1. intermetallic Mg4Pt5Al (P4/mmm): LDA (remark: doubtful: it includes the strain energy of another functional's geometry) heat of formation -0.9 eV per atom
2. BaMnP2S8 (P-3): MACE-MPA-0 (machine-learned potential) heat of formation -0.6 eV per atom